DFT results

HSE12s gives VGeS4 in I41md, #109 (remark: doubtful: the cell and its end members may not have kept one structure) an energy of mixing from VS2 and GeS2 in the P42/mnm structure of -6.147 meV/atom.